Calculated properties

- gaseous MnCl(CO)⁺, sextet, cation of: carbonylchloromanganese: ωB97X-D3(BJ) Mn-Cl distance 2.108 Å, Mn-C distance 2.245 Å, C-Mn-Cl angle 179 degrees